First-principles data

Compound, System, Functional, Remark, Mean cation Bader charge in cation plane 7 [e], Mean cation Bader charge in cation plane 8 [e]
a shorted capacitor of polar (Pca21) Hf0.5Zr0.5O2 (001) between W(110) electrodes, "8 cation planes thick, ordered alloy, bcc W strained to fit the film, abrupt single-domain model, polarization counted from cubic fluorite, with Mg in place of all the outermost cations and 1 O removed for each outermost cation at its top interface, polarized toward the top interface, planes counted from the interface that the polarization points away from", r2SCAN+rVV10, not checked against measurements; the film became distorted at an interface, 2.65, 1.70
wurtzite-phase GaN(0001) capacitor with NiO2-terminated LaNiO3(001) top and bottom electrodes shorted together, "8 cation planes thick, cubic perovskite LaNiO3 strained to fit the film, single domain, planes counted from the interface that the polarization points away from", r2SCAN+rVV10, not checked against measurements; an electrode reconstructed; an interface reacted, 1.62, 1.65
polar Pca2_1 Hf0.5Zr0.5O2(001) slab between the Ti faces of two TiN(111) electrodes shorted together, "8 cation planes thick, ordered alloy, rock-salt TiN strained to fit the film, abrupt single-domain model, polarization counted from cubic fluorite, with Ta in place of the metal of the electrode's first plane at its top interface, polarized toward the top interface, planes counted from the interface that the polarization points away from", r2SCAN+rVV10, not checked against measurements, 2.66, 2.13
a shorted capacitor of wurtzite AlN (0001) between V(111) electrodes, "8 cation planes thick, bcc V strained to fit the film, abrupt single-domain model, planes counted from the interface that the polarization points away from", r2SCAN+rVV10, not checked against measurements; an electrode reconstructed, 2.40, 1.94
a shorted capacitor of wurtzite Ga0.67Sc0.33N (0001) between Ru-ended RuAl(001) electrodes, "8 cation planes thick, ordered alloy with zigzag chains of the rarer cation, CsCl-type RuAl strained to fit the film, single domain, planes counted from the interface that the polarization points away from", r2SCAN+rVV10, not checked against measurements; an interface reacted, 1.63, 1.33
short-circuited W(110)/HfO2(001)/W(110) capacitor with a polar Pca2_1 film, "8 cation planes thick, bcc W strained to fit the film, abrupt single-domain model, polarization counted from cubic fluorite, with 1/2 O added for each outermost cation at its top interface, polarized away from the top interface, planes counted from the interface that the polarization points away from", r2SCAN+rVV10, not checked against measurements, 2.65, 2.29
polar Pca2_1 Hf0.5Zr0.5O2(001) slab between the O faces of two RuO2(100) electrodes shorted together, "8 cation planes thick, ordered alloy, rutile RuO2 strained to fit the film, abrupt single-domain model, polarization counted from cubic fluorite, with 1/2 O added for each outermost cation at its top interface, polarized away from the top interface, planes counted from the interface that the polarization points away from", r2SCAN+rVV10, not checked against measurements; the film became distorted at an interface, 2.66, 2.63
wurtzite Al0.67Sc0.33N(0001) film sandwiched between two Al(111) electrodes under short-circuit boundary conditions, "8 cation planes thick, ordered alloy with zigzag chains of the rarer cation, fcc Al strained to fit the film, abrupt single-domain model, polarized from bottom to top, with one N vacancy in the layer of cation plane 2 from the bottom, one per 55 Å², neutral cell, planes counted from the interface that the polarization points away from", r2SCAN+rVV10, not checked against measurements; an electrode reconstructed, 2.23, 2.05
wurtzite Al0.67Sc0.33N(0001) film sandwiched between two Ir(111) electrodes under short-circuit boundary conditions, "8 cation planes thick, ordered alloy with zigzag chains of the rarer cation, fcc Ir strained to fit the film, abrupt single-domain model, polarized from bottom to top, with one N vacancy in the outermost layer at the top interface, one per 55 Å², neutral cell, planes counted from the interface that the polarization points away from", r2SCAN+rVV10, not checked against measurements, 2.22, 2.11
short-circuited Mo(110)/Hf0.5Zr0.5O2(001)/Mo(110) capacitor with a polar Pca2_1 film, "8-cation-layer film, cation-ordered, strained bcc Mo electrodes matching the film, abrupt single domain, cubic fluorite taken as zero polarization, P pointing from bottom interface to top, one H added between cation planes 1 and 2 from the bottom, 1 per 79 Å², charge-neutral cell, counting starts at the interface P points away from", r2SCAN+rVV10, not checked against measurements, 2.66, 2.26
short-circuited Mo(110)/ZrO2(001)/Mo(110) capacitor with a polar Pca2_1 film, "8 cation planes thick, bcc Mo strained to fit the film, abrupt single-domain model, polarization counted from cubic fluorite, with 1/2 O added and 1/2 H added for each outermost cation at its top interface, polarized away from the top interface, planes counted from the interface that the polarization points away from", r2SCAN+rVV10, not checked against measurements, 2.67, 2.26
a shorted capacitor of wurtzite Zn0.67Mg0.33O (0001) between Zr-ended ZrB2(0001) electrodes, "8 cation planes thick, ordered alloy with zigzag chains of the rarer cation, AlB2-type ZrB2 strained to fit the film, single domain, planes counted from the interface that the polarization points away from", r2SCAN+rVV10, not checked against measurements; an interface reacted, 0.94, 0.52